Relaxed structures from a DFT study of N on C's site at the Si core of the basal 90° Shockley partial in SiC (P63mc)

They can include metastable forms and reference structures, such as a clean host or a free molecule. Learned potentials proposed many of the starting structures, and made any amorphous part.

The defect in the dipole's cell (C447NSi448, charge +1), relaxed in r2SCAN:
896
Lattice="19.5304 -20.1947 -1.4829 17.7455 20.1947 1.5496 0 0 12.3107" pbc="T T T"
C 7.011 -2.98 -0.084
Si 5.333 -2.253 -0.105
C 19.102 -17.97 -0.037
Si 20.902 -17.346 -0.037
C 20.982 -15.451 -0.012
C 15.684 -15.426 -0.016
Si 17.464 -14.801 -0.01
Si 22.776 -14.827 -0.005
C 17.497 -12.908 0.012
C 22.814 -12.921 0.022
Si 15.738 -12.273 0.014
Si 21.042 -12.286 0.02
Si 26.389 -12.314 0.045
C 10.428 -10.415 0.024
C 15.735 -10.397 0.033
C 21.051 -10.391 0.04
Si 13.964 -9.778 0.033
Si 19.273 -9.759 0.041
Si 24.619 -9.747 0.049
C 8.648 -7.953 0.006
Si 10.42 -7.355 0.038
C 31.812 -5.315 0.026
Si 6.934 -4.852 -0.033
Si 28.179 -4.576 0.036
C 33.735 -2.811 -0.01
C 28.169 -2.597 0.001
Si 31.968 -2.152 -0.025
C 26.399 -10.395 0.052
C 13.94 -7.902 0.052
C 19.25 -7.863 0.061
C 24.615 -7.829 0.065
C 29.973 -7.823 0.051
Si 15.697 -7.258 0.061
Si 21.022 -7.231 0.067
Si 26.399 -7.177 0.066
C 10.412 -5.508 0.062
C 15.644 -5.376 0.086
C 20.968 -5.339 0.089
C 26.383 -5.254 0.081
Si 12.139 -4.818 0.085
Si 17.392 -4.727 0.092
Si 22.737 -4.694 0.096
C 12.084 -2.934 0.133
C 17.277 -2.835 0.116
C 22.62 -2.799 0.126
Si 15.481 -2.219 0.126
Si 20.791 -2.188 0.12
Si 26.225 -2.076 0.133
C 20.576 -0.304 0.14
Si 18.768 0.322 0.13
Si 10.321 -2.407 0.157
C 15.255 -0.334 0.154
Si 13.427 0.279 0.199
Si 24.043 0.367 0.196
C 25.841 -0.214 0.303
C 9.897 -0.574 0.453
C 8.309 -0.559 1.1
C 29.622 -0.19 1.302
C 4.437 -2.876 1.446
Si 7.89 -2.391 1.441
Si 2.713 -2.214 1.449
C 2.931 -0.318 1.409
Si 4.76 0.293 1.363
Si 31.416 0.381 1.423
C 4.938 2.184 1.428
Si 6.778 2.768 1.437
Si 18.247 -17.334 1.504
C 23.656 -15.471 1.53
C 18.325 -15.442 1.525
Si 14.833 -14.774 1.523
Si 20.11 -14.812 1.53
C 14.853 -12.895 1.547
Si 7.766 -7.349 1.538
C 7.78 -5.495 1.521
C 30.998 -2.756 1.528
Si 34.67 -2.187 1.523
Si 29.209 -2.052 1.499
C 34.88 -0.291 1.486
Si 36.685 0.332 1.498
C 31.587 2.274 1.497
Si 33.365 2.879 1.51
Si 28.165 2.999 1.524
C 6.82 4.677 1.493
N 28.179 4.86 1.539
Si 29.967 5.456 1.538
Si 10.43 10.439 1.544
C 15.8 12.31 1.529
C 21.101 12.283 1.533
Si 17.584 12.932 1.527
Si 22.871 12.887 1.535
Si 12.242 12.975 1.528
C 17.644 14.824 1.504
C 22.909 14.762 1.51
Si 14.1 15.485 1.502
Si 19.435 15.452 1.499
C 19.554 17.349 1.467
Si 17.811 17.995 1.468
C 20.149 -12.913 1.554
C 25.488 -12.945 1.577
Si 13.092 -12.271 1.555
Si 18.384 -12.282 1.555
Si 23.712 -12.295 1.567
C 13.085 -10.41 1.565
C 18.387 -10.394 1.575
C 23.725 -10.389 1.583
Si 11.314 -9.804 1.567
Si 16.615 -9.764 1.576
Si 21.942 -9.754 1.583
Si 27.291 -9.747 1.594
C 11.301 -7.946 1.577
C 16.587 -7.876 1.597
C 21.928 -7.85 1.602
C 27.296 -7.817 1.601
Si 13.054 -7.296 1.593
Si 18.352 -7.242 1.603
Si 23.707 -7.21 1.607
Si 29.08 -7.171 1.589
C 13.019 -5.425 1.62
C 18.294 -5.355 1.626
C 23.665 -5.309 1.628
C 29.092 -5.233 1.576
Si 9.542 -4.916 1.602
Si 14.752 -4.752 1.63
Si 20.053 -4.714 1.632
Si 30.924 -4.66 1.562
Si 25.445 -4.645 1.631
C 10.511 2.085 1.649
C 21.25 2.229 1.647
C 26.435 2.41 1.636
Si 12.304 2.769 1.648
Si 17.701 2.837 1.641
Si 22.984 2.875 1.646
C 12.238 4.672 1.605
C 17.616 4.726 1.612
C 22.925 4.76 1.611
Si 8.627 5.288 1.561
Si 14.021 5.332 1.604
Si 19.379 5.365 1.608
Si 24.658 5.434 1.596
C 8.636 7.22 1.555
C 13.992 7.24 1.579
C 19.341 7.257 1.583
C 24.642 7.299 1.578
C 29.939 7.304 1.558
Si 12.204 7.865 1.57
Si 17.558 7.88 1.579
Si 22.864 7.896 1.579
Si 28.18 7.934 1.563
C 12.207 9.779 1.55
C 17.551 9.771 1.557
C 22.858 9.765 1.563
Si 15.776 10.408 1.551
Si 21.088 10.398 1.556
Si 26.395 10.383 1.566
C 9.558 -3.087 1.667
C 14.651 -2.86 1.663
C 19.934 -2.821 1.656
C 25.351 -2.743 1.668
Si 12.868 -2.26 1.682
Si 18.124 -2.202 1.657
Si 23.485 -2.159 1.669
C 17.92 -0.317 1.671
C 23.219 -0.278 1.722
Si 16.106 0.309 1.684
Si 21.416 0.337 1.683
C 15.939 2.202 1.651
C 12.578 -0.378 1.765
Si 10.706 0.186 1.893
Si 26.626 0.547 1.879
Si 7.492 0.207 2.747
Si 28.833 0.551 2.8
C 5.62 -0.36 2.873
C 19.102 -17.97 3.041
Si 20.902 -17.346 3.041
Si 6.934 -4.852 3.045
C 7.011 -2.98 2.993
Si 5.333 -2.254 2.973
C 32.238 -0.262 2.976
Si 2.074 0.321 2.957
Si 34.039 0.347 3.02
C 7.685 2.105 2.967
C 2.24 2.213 2.98
C 34.204 2.239 3.046
C 29.007 2.417 3.036
Si 4.056 2.826 2.975
Si 30.775 2.938 3.042
Si 5.93 5.333 3.034
C 14.976 14.842 3.044
C 20.289 14.807 3.044
Si 22.07 15.422 3.04
Si 16.779 15.465 3.039
C 16.895 17.363 3.013
C 20.982 -15.451 3.065
C 15.68 -15.425 3.059
Si 17.461 -14.801 3.066
Si 22.776 -14.827 3.073
C 17.497 -12.908 3.089
C 22.814 -12.921 3.099
Si 15.737 -12.274 3.092
Si 21.042 -12.286 3.098
Si 26.389 -12.314 3.123
C 10.427 -10.42 3.099
C 15.734 -10.397 3.11
C 21.051 -10.391 3.118
C 26.399 -10.395 3.129
Si 13.964 -9.778 3.111
Si 19.273 -9.76 3.118
Si 24.619 -9.747 3.127
C 8.648 -7.953 3.083
C 13.94 -7.902 3.129
C 19.25 -7.864 3.139
C 24.615 -7.829 3.143
C 29.973 -7.823 3.129
Si 10.419 -7.355 3.116
Si 15.696 -7.258 3.138
Si 21.022 -7.231 3.144
Si 26.399 -7.177 3.144
C 10.412 -5.508 3.14
C 31.812 -5.314 3.104
Si 28.179 -4.576 3.113
C 33.735 -2.811 3.068
C 28.169 -2.597 3.077
Si 31.968 -2.151 3.053
Si 9.545 2.693 3.139
C 9.528 4.627 3.119
C 14.937 4.71 3.149
C 25.56 4.828 3.124
C 30.792 4.814 3.064
Si 11.321 5.297 3.134
Si 16.71 5.353 3.145
Si 22.029 5.382 3.146
Si 27.289 5.473 3.112
C 11.311 7.221 3.111
C 16.672 7.252 3.121
C 21.997 7.267 3.122
C 27.301 7.312 3.088
Si 9.531 7.866 3.095
Si 14.884 7.873 3.115
Si 20.218 7.884 3.119
Si 25.515 7.913 3.11
C 9.537 9.79 3.083
C 14.882 9.773 3.093
C 20.208 9.767 3.098
C 25.514 9.769 3.106
Si 13.105 10.417 3.087
Si 18.437 10.404 3.092
Si 23.737 10.386 3.099
C 13.127 12.33 3.069
C 18.458 12.299 3.069
C 23.741 12.257 3.079
Si 14.92 12.944 3.065
Si 20.234 12.919 3.068
C 15.644 -5.376 3.164
C 20.968 -5.339 3.166
C 26.383 -5.254 3.158
Si 12.139 -4.818 3.163
Si 17.392 -4.728 3.169
Si 22.737 -4.694 3.173
C 12.084 -2.935 3.211
C 17.277 -2.836 3.194
C 22.62 -2.799 3.204
Si 10.321 -2.407 3.235
Si 15.481 -2.219 3.204
Si 20.791 -2.188 3.198
Si 26.227 -2.076 3.208
C 15.255 -0.334 3.231
C 20.576 -0.304 3.218
Si 18.768 0.322 3.208
C 13.246 2.17 3.2
C 18.606 2.215 3.184
C 23.869 2.26 3.189
Si 15.019 2.818 3.185
Si 20.356 2.85 3.181
Si 25.566 2.964 3.18
C 20.278 4.737 3.151
Si 13.427 0.278 3.277
Si 24.046 0.367 3.274
C 25.846 -0.213 3.376
C 9.897 -0.574 3.531
C 8.309 -0.559 4.178
C 29.618 -0.184 4.376
Si 4.76 0.293 4.441
C 4.437 -2.876 4.524
Si 7.89 -2.391 4.519
Si 2.713 -2.214 4.527
C 2.931 -0.318 4.487
Si 31.413 0.385 4.5
C 4.938 2.184 4.506
Si 6.778 2.768 4.515
C 19.554 17.349 4.545
Si 17.811 17.995 4.546
C 18.007 19.891 4.519
Si 18.245 -17.333 4.582
C 23.656 -15.471 4.608
C 18.323 -15.441 4.602
Si 14.834 -14.775 4.605
Si 20.109 -14.812 4.608
C 14.856 -12.894 4.627
C 20.149 -12.913 4.632
Si 13.095 -12.269 4.631
Si 18.383 -12.282 4.633
Si 23.712 -12.295 4.644
C 13.087 -10.406 4.645
Si 11.313 -9.806 4.644
Si 7.766 -7.349 4.616
C 7.78 -5.495 4.598
Si 30.924 -4.659 4.64
C 30.996 -2.754 4.605
Si 34.67 -2.186 4.601
Si 29.207 -2.049 4.575
C 34.88 -0.291 4.564
Si 36.685 0.333 4.576
C 31.584 2.277 4.573
Si 33.362 2.881 4.587
Si 28.164 3.016 4.608
C 6.82 4.677 4.571
C 28.183 4.865 4.603
Si 8.627 5.288 4.639
Si 29.952 5.455 4.621
C 8.636 7.22 4.633
C 29.954 7.319 4.638
Si 12.204 7.865 4.648
Si 28.184 7.922 4.643
C 12.207 9.779 4.628
C 17.551 9.771 4.635
C 22.858 9.765 4.64
Si 10.43 10.439 4.621
Si 15.776 10.408 4.628
Si 21.088 10.397 4.634
Si 26.396 10.381 4.644
C 15.8 12.31 4.607
C 21.1 12.283 4.611
Si 17.584 12.932 4.604
Si 22.871 12.887 4.612
Si 12.242 12.975 4.606
C 17.644 14.824 4.582
C 22.909 14.763 4.588
Si 14.099 15.485 4.579
Si 19.435 15.452 4.577
C 25.487 -12.945 4.654
C 18.387 -10.394 4.653
C 23.725 -10.389 4.661
Si 16.614 -9.764 4.654
Si 21.942 -9.754 4.661
Si 27.291 -9.747 4.672
C 11.301 -7.947 4.654
C 16.587 -7.876 4.674
C 21.928 -7.85 4.68
C 27.296 -7.817 4.679
Si 13.053 -7.297 4.67
Si 18.352 -7.243 4.681
Si 23.707 -7.209 4.685
Si 29.079 -7.17 4.667
C 13.019 -5.426 4.698
C 18.294 -5.355 4.704
C 23.665 -5.309 4.705
C 29.092 -5.233 4.654
Si 9.542 -4.917 4.68
Si 14.752 -4.752 4.708
Si 20.053 -4.714 4.71
Si 25.445 -4.645 4.708
C 9.558 -3.087 4.745
C 14.651 -2.86 4.74
C 19.934 -2.821 4.734
C 25.352 -2.742 4.744
Si 18.125 -2.202 4.734
Si 23.485 -2.158 4.747
C 17.92 -0.317 4.748
C 10.511 2.085 4.726
C 15.939 2.202 4.729
C 21.251 2.229 4.724
C 26.431 2.39 4.716
Si 12.304 2.769 4.726
Si 17.701 2.837 4.719
Si 22.986 2.875 4.724
C 12.238 4.672 4.682
C 17.617 4.726 4.69
C 22.929 4.76 4.685
Si 14.021 5.332 4.682
Si 19.379 5.365 4.685
Si 24.666 5.433 4.676
C 13.992 7.24 4.657
C 19.341 7.257 4.661
C 24.647 7.299 4.654
Si 17.558 7.88 4.657
Si 22.867 7.895 4.657
Si 12.868 -2.26 4.76
C 12.578 -0.378 4.843
C 23.22 -0.278 4.798
Si 16.106 0.309 4.761
Si 21.417 0.337 4.76
Si 10.706 0.186 4.97
Si 26.623 0.542 4.963
Si 7.492 0.207 5.824
Si 28.831 0.547 5.885
C 5.62 -0.36 5.951
Si 2.074 0.321 6.035
C 7.685 2.105 6.045
C 19.101 -17.969 6.119
Si 20.901 -17.346 6.118
C 20.98 -15.451 6.143
C 15.686 -15.425 6.14
Si 17.462 -14.801 6.145
Si 6.934 -4.852 6.122
C 7.011 -2.98 6.071
C 33.735 -2.81 6.146
Si 5.333 -2.254 6.051
Si 31.967 -2.15 6.131
C 32.235 -0.26 6.053
Si 34.037 0.348 6.097
C 2.24 2.213 6.058
C 34.203 2.24 6.124
C 29.008 2.397 6.12
Si 4.056 2.826 6.053
Si 30.768 2.942 6.122
C 30.81 4.816 6.148
Si 5.93 5.333 6.111
C 13.127 12.33 6.147
C 18.458 12.299 6.147
Si 14.92 12.945 6.143
Si 20.234 12.919 6.145
C 14.976 14.842 6.122
C 20.289 14.807 6.121
Si 22.07 15.422 6.118
Si 16.779 15.465 6.117
C 16.895 17.363 6.09
Si 22.775 -14.827 6.15
C 17.498 -12.908 6.168
C 22.813 -12.921 6.177
Si 15.738 -12.274 6.169
Si 21.041 -12.286 6.175
Si 26.389 -12.314 6.201
C 10.428 -10.417 6.179
C 15.735 -10.397 6.188
C 21.051 -10.391 6.195
C 26.399 -10.395 6.207
Si 13.964 -9.777 6.189
Si 19.272 -9.76 6.196
Si 24.619 -9.747 6.205
C 8.648 -7.953 6.161
C 13.94 -7.901 6.207
C 19.249 -7.864 6.216
C 24.615 -7.829 6.22
C 29.973 -7.823 6.207
Si 10.419 -7.356 6.193
Si 15.696 -7.258 6.216
Si 21.022 -7.231 6.222
Si 26.399 -7.177 6.221
C 10.412 -5.509 6.217
C 15.644 -5.376 6.242
C 20.968 -5.339 6.244
C 26.383 -5.253 6.236
C 31.812 -5.314 6.181
Si 12.139 -4.819 6.241
Si 17.392 -4.727 6.247
Si 28.179 -4.575 6.191
C 28.169 -2.597 6.155
Si 9.545 2.693 6.217
C 9.528 4.627 6.196
C 14.937 4.71 6.227
C 20.28 4.737 6.228
C 25.549 4.83 6.212
Si 11.321 5.297 6.211
Si 16.71 5.353 6.223
Si 22.032 5.382 6.223
Si 27.297 5.469 6.17
C 11.311 7.221 6.188
C 16.672 7.252 6.199
C 21.999 7.266 6.199
C 27.296 7.325 6.176
Si 9.531 7.866 6.172
Si 14.885 7.873 6.192
Si 20.219 7.884 6.196
Si 25.519 7.915 6.191
C 9.537 9.79 6.161
C 14.883 9.773 6.171
C 20.209 9.767 6.176
C 25.511 9.772 6.183
Si 13.105 10.417 6.164
Si 18.438 10.404 6.17
Si 23.736 10.387 6.177
C 23.74 12.258 6.157
Si 22.737 -4.693 6.251
C 12.084 -2.935 6.289
C 17.277 -2.835 6.272
C 22.621 -2.799 6.281
Si 10.321 -2.407 6.312
Si 15.481 -2.219 6.281
Si 20.792 -2.188 6.276
Si 26.225 -2.077 6.287
C 15.255 -0.334 6.309
C 20.577 -0.304 6.295
Si 18.769 0.322 6.286
C 13.246 2.17 6.278
C 18.607 2.215 6.261
C 23.868 2.26 6.268
Si 15.02 2.818 6.262
Si 20.357 2.85 6.258
Si 25.568 2.967 6.254
Si 13.427 0.278 6.355
Si 24.045 0.367 6.352
C 25.841 -0.219 6.457
C 9.897 -0.574 6.608
C 8.309 -0.559 7.255
C 29.62 -0.192 7.457
Si 4.76 0.293 7.518
C 4.437 -2.876 7.602
Si 7.89 -2.391 7.597
Si 2.713 -2.214 7.604
C 2.931 -0.318 7.564
C 34.879 -0.29 7.642
Si 31.412 0.385 7.579
C 4.938 2.184 7.583
Si 6.778 2.768 7.593
C 6.82 4.677 7.649
C 19.554 17.349 7.623
Si 17.811 17.995 7.623
C 18.006 19.892 7.597
Si 18.245 -17.333 7.66
C 23.656 -15.471 7.685
C 18.323 -15.441 7.682
Si 14.833 -14.775 7.682
Si 20.109 -14.812 7.686
C 14.856 -12.894 7.704
C 20.149 -12.913 7.71
C 25.487 -12.945 7.732
Si 13.095 -12.269 7.703
Si 18.383 -12.282 7.711
Si 23.712 -12.295 7.722
C 13.087 -10.406 7.724
C 18.387 -10.394 7.731
C 23.725 -10.389 7.739
Si 11.313 -9.806 7.721
Si 16.614 -9.764 7.732
Si 21.942 -9.754 7.739
Si 27.291 -9.747 7.749
C 11.301 -7.947 7.733
Si 7.766 -7.349 7.693
Si 13.053 -7.297 7.749
Si 29.079 -7.17 7.745
C 7.78 -5.495 7.676
C 29.092 -5.233 7.731
Si 30.924 -4.66 7.717
C 30.998 -2.756 7.683
Si 34.67 -2.186 7.678
Si 29.208 -2.052 7.655
Si 36.684 0.333 7.653
C 31.585 2.276 7.652
Si 33.361 2.881 7.665
Si 28.165 3.019 7.68
C 28.18 4.868 7.696
Si 8.627 5.288 7.716
Si 29.95 5.453 7.694
C 8.636 7.22 7.71
C 13.992 7.24 7.734
C 19.342 7.257 7.739
C 24.646 7.3 7.733
C 29.954 7.319 7.714
Si 12.204 7.865 7.725
Si 17.559 7.88 7.734
Si 22.869 7.895 7.735
Si 28.182 7.923 7.718
C 12.207 9.779 7.706
C 17.551 9.771 7.712
C 22.857 9.765 7.718
Si 10.43 10.439 7.699
Si 15.776 10.408 7.706
Si 21.088 10.397 7.711
Si 26.396 10.382 7.721
C 15.8 12.31 7.685
C 21.1 12.283 7.689
Si 17.584 12.932 7.682
Si 22.871 12.888 7.69
Si 12.242 12.975 7.683
C 17.644 14.824 7.66
C 22.909 14.763 7.666
Si 14.099 15.485 7.657
Si 19.435 15.452 7.655
C 16.587 -7.876 7.752
C 21.928 -7.85 7.758
C 27.296 -7.817 7.757
Si 18.352 -7.242 7.758
Si 23.707 -7.21 7.763
C 13.019 -5.426 7.776
C 18.294 -5.355 7.781
C 23.665 -5.309 7.783
Si 9.542 -4.917 7.757
Si 14.752 -4.752 7.785
Si 20.053 -4.714 7.787
Si 25.445 -4.646 7.786
C 9.558 -3.087 7.822
C 14.651 -2.86 7.818
C 19.934 -2.821 7.812
C 25.351 -2.744 7.824
Si 12.868 -2.26 7.838
Si 18.125 -2.202 7.812
Si 23.486 -2.158 7.825
C 17.921 -0.316 7.826
Si 16.106 0.309 7.839
Si 21.417 0.337 7.838
C 10.511 2.085 7.804
C 15.939 2.202 7.806
C 21.25 2.229 7.802
C 26.431 2.389 7.793
Si 12.304 2.769 7.803
Si 17.701 2.837 7.796
Si 22.985 2.875 7.801
C 12.238 4.672 7.76
C 17.618 4.726 7.767
C 22.925 4.76 7.766
Si 14.021 5.332 7.759
Si 19.381 5.365 7.763
Si 24.663 5.431 7.752
C 12.578 -0.378 7.92
C 23.219 -0.279 7.877
Si 10.706 0.186 8.048
Si 26.623 0.542 8.038
Si 7.492 0.207 8.902
C 5.62 -0.36 9.029
Si 28.831 0.546 8.96
C 7.011 -2.98 9.148
Si 5.333 -2.253 9.128
C 32.236 -0.261 9.131
Si 2.074 0.321 9.112
C 7.685 2.105 9.122
C 2.24 2.213 9.135
Si 4.056 2.826 9.13
C 19.102 -17.97 9.196
Si 20.902 -17.346 9.196
C 20.982 -15.451 9.221
C 15.679 -15.425 9.221
Si 17.461 -14.801 9.225
Si 22.776 -14.827 9.228
C 17.496 -12.909 9.246
Si 15.737 -12.275 9.246
C 8.648 -7.953 9.239
Si 6.934 -4.852 9.2
C 33.735 -2.81 9.224
C 28.169 -2.598 9.234
Si 31.968 -2.151 9.208
Si 34.037 0.348 9.176
C 34.203 2.24 9.202
C 29.007 2.396 9.198
Si 30.768 2.942 9.198
C 30.81 4.816 9.228
Si 5.93 5.333 9.189
Si 27.297 5.468 9.246
Si 9.531 7.866 9.25
C 9.537 9.79 9.238
C 14.883 9.773 9.248
Si 13.105 10.417 9.242
Si 18.438 10.404 9.247
C 13.127 12.33 9.224
C 18.458 12.299 9.225
C 23.74 12.258 9.234
Si 14.92 12.945 9.22
Si 20.234 12.919 9.223
C 14.976 14.842 9.199
C 20.289 14.807 9.199
Si 22.07 15.422 9.196
Si 16.779 15.465 9.194
C 16.895 17.364 9.168
C 22.814 -12.921 9.255
Si 21.042 -12.286 9.253
Si 26.389 -12.314 9.278
C 10.427 -10.42 9.26
C 15.734 -10.398 9.267
C 21.051 -10.391 9.273
C 26.399 -10.395 9.285
Si 13.964 -9.779 9.266
Si 19.273 -9.76 9.274
Si 24.619 -9.747 9.282
C 13.94 -7.902 9.286
C 19.25 -7.864 9.294
C 24.615 -7.829 9.298
C 29.973 -7.823 9.284
Si 10.419 -7.355 9.271
Si 15.696 -7.258 9.294
Si 21.022 -7.231 9.3
Si 26.399 -7.177 9.299
C 10.412 -5.508 9.295
C 15.644 -5.376 9.319
C 20.968 -5.339 9.322
C 26.383 -5.254 9.314
C 31.812 -5.315 9.259
Si 12.139 -4.818 9.318
Si 17.392 -4.728 9.325
Si 22.737 -4.694 9.329
Si 28.179 -4.576 9.269
C 17.277 -2.836 9.349
C 18.607 2.215 9.34
C 23.867 2.26 9.346
Si 9.545 2.693 9.294
Si 15.02 2.818 9.34
Si 20.357 2.85 9.336
Si 25.567 2.967 9.328
C 9.528 4.627 9.274
C 14.937 4.71 9.305
C 20.28 4.737 9.308
C 25.549 4.83 9.293
Si 11.321 5.297 9.289
Si 16.71 5.353 9.301
Si 22.033 5.382 9.302
C 11.311 7.221 9.266
C 16.672 7.252 9.276
C 21.999 7.266 9.278
C 27.296 7.325 9.257
Si 14.885 7.873 9.27
Si 20.22 7.884 9.274
Si 25.519 7.915 9.267
C 20.209 9.767 9.254
C 25.511 9.772 9.261
Si 23.736 10.387 9.254
C 12.084 -2.935 9.366
C 22.62 -2.799 9.359
Si 10.321 -2.407 9.39
Si 15.481 -2.219 9.359
Si 20.792 -2.188 9.353
Si 26.225 -2.077 9.365
C 15.255 -0.334 9.387
C 20.576 -0.304 9.373
Si 13.427 0.279 9.432
Si 18.769 0.322 9.363
Si 24.045 0.367 9.429
C 13.246 2.171 9.355
C 25.842 -0.219 9.535
C 9.897 -0.574 9.686
C 8.309 -0.559 10.333
C 29.618 -0.186 10.539
C 2.931 -0.318 10.642
Si 4.76 0.293 10.596
Si 18.247 -17.334 10.737
C 4.437 -2.876 10.679
Si 7.89 -2.391 10.674
Si 2.713 -2.214 10.682
Si 29.207 -2.051 10.734
C 34.88 -0.291 10.719
Si 36.685 0.332 10.731
Si 31.412 0.384 10.657
C 4.938 2.184 10.661
C 31.583 2.276 10.731
Si 6.778 2.768 10.67
Si 33.361 2.88 10.744
C 6.82 4.677 10.726
C 17.644 14.824 10.737
C 22.909 14.763 10.744
Si 14.099 15.485 10.735
Si 19.435 15.452 10.732
C 19.554 17.349 10.701
Si 17.811 17.995 10.701
C 18.006 19.892 10.674
C 23.656 -15.471 10.763
C 18.325 -15.442 10.759
Si 14.833 -14.774 10.764
Si 20.11 -14.812 10.764
C 14.852 -12.895 10.783
C 20.149 -12.913 10.787
C 25.488 -12.945 10.81
Si 13.092 -12.271 10.779
Si 18.384 -12.282 10.788
Si 23.712 -12.295 10.8
C 13.085 -10.41 10.803
C 18.387 -10.394 10.808
C 23.725 -10.389 10.816
Si 11.314 -9.804 10.798
Si 16.615 -9.764 10.809
Si 21.942 -9.754 10.816
Si 27.291 -9.747 10.827
C 11.301 -7.946 10.81
C 16.587 -7.876 10.83
C 21.928 -7.85 10.835
C 27.296 -7.817 10.834
Si 7.766 -7.349 10.771
Si 13.054 -7.296 10.826
Si 18.352 -7.242 10.836
Si 23.707 -7.21 10.84
Si 29.079 -7.17 10.822
C 7.78 -5.495 10.754
C 29.092 -5.233 10.809
Si 9.542 -4.916 10.835
Si 30.924 -4.659 10.795
C 30.997 -2.755 10.761
Si 34.67 -2.186 10.756
Si 28.162 3.015 10.752
C 12.238 4.672 10.838
C 17.617 4.726 10.845
C 22.93 4.76 10.849
C 28.182 4.865 10.79
Si 8.627 5.288 10.794
Si 14.021 5.332 10.837
Si 19.379 5.365 10.841
Si 24.667 5.433 10.828
Si 29.951 5.455 10.766
C 8.636 7.22 10.788
C 13.992 7.24 10.812
C 19.341 7.257 10.816
C 24.647 7.299 10.813
C 29.955 7.318 10.79
Si 12.204 7.865 10.803
Si 17.558 7.88 10.812
Si 22.868 7.895 10.813
Si 28.185 7.922 10.793
C 12.207 9.779 10.783
C 17.551 9.771 10.79
C 22.858 9.765 10.796
Si 10.43 10.439 10.776
Si 15.776 10.408 10.784
Si 21.088 10.397 10.789
Si 26.396 10.381 10.798
C 15.8 12.31 10.762
C 21.101 12.283 10.767
Si 17.584 12.932 10.76
Si 22.871 12.887 10.768
Si 12.242 12.975 10.761
C 13.019 -5.425 10.853
C 18.294 -5.355 10.859
C 23.665 -5.309 10.861
Si 14.752 -4.752 10.863
Si 20.053 -4.714 10.865
Si 25.445 -4.645 10.864
C 9.558 -3.087 10.9
C 14.652 -2.86 10.895
C 19.934 -2.821 10.889
C 25.351 -2.743 10.902
Si 12.868 -2.26 10.915
Si 18.125 -2.202 10.89
Si 23.485 -2.158 10.902
C 17.92 -0.317 10.904
Si 16.106 0.309 10.916
Si 21.417 0.337 10.916
C 10.511 2.085 10.882
C 15.939 2.202 10.884
C 21.251 2.229 10.88
C 26.43 2.39 10.87
Si 12.304 2.769 10.881
Si 17.701 2.837 10.874
Si 22.986 2.875 10.878
C 12.578 -0.378 10.998
C 23.219 -0.278 10.955
Si 10.706 0.186 11.126
Si 26.621 0.542 11.115
Si 7.492 0.207 11.98
Si 28.828 0.548 12.043
C 5.62 -0.36 12.106
C 32.238 -0.262 12.208
Si 2.074 0.321 12.19
C 7.685 2.105 12.2
C 2.24 2.213 12.213
Si 4.056 2.826 12.208
C 16.895 17.363 12.246
Si 34.039 0.347 12.253
C 34.204 2.239 12.279
C 29.003 2.414 12.282
Si 30.772 2.937 12.278
C 30.791 4.814 12.312
Si 5.93 5.333 12.266
Si 27.292 5.47 12.307
C 11.311 7.221 12.344
C 27.303 7.31 12.345
Si 9.531 7.866 12.328
Si 14.884 7.873 12.348
Si 25.516 7.912 12.348
C 9.537 9.79 12.316
C 14.883 9.773 12.326
C 20.208 9.767 12.331
C 25.515 9.768 12.339
Si 13.105 10.417 12.32
Si 18.437 10.404 12.325
Si 23.737 10.386 12.331
C 13.127 12.33 12.302
C 18.458 12.299 12.302
C 23.741 12.257 12.312
Si 14.92 12.944 12.298
Si 20.234 12.919 12.301
C 14.976 14.842 12.277
C 20.289 14.807 12.277
Si 22.07 15.422 12.273
Si 16.779 15.465 12.272
C 13.246 2.171 12.433
C 18.606 2.215 12.417
C 23.868 2.26 12.425
Si 9.545 2.693 12.372
Si 15.019 2.818 12.418
Si 20.356 2.85 12.414
Si 25.565 2.964 12.402
C 9.528 4.627 12.351
C 14.937 4.71 12.382
C 20.278 4.737 12.385
C 25.564 4.828 12.382
Si 11.321 5.297 12.366
Si 16.71 5.353 12.378
Si 22.029 5.382 12.379
C 16.672 7.252 12.354
C 21.997 7.267 12.355
Si 20.218 7.884 12.352
C 18.007 19.891 13.752
